Simulation summary

Within PBEsol, Ni₈BC₃ [P422, no. 89] (remark: doubtful: the cell and its end members may not have kept one structure) is found to have an enthalpy of mixing ΔH_mix from the I4/mcm end members Ni₂B and Ni₂C of 2.119 meV/atom.
Within RPA@r2SCAN, Ni₄BC [I422, no. 97] is found to have an enthalpy of mixing ΔH_mix from the I4/mcm end members Ni₂B and Ni₂C of 0.417 meV/atom.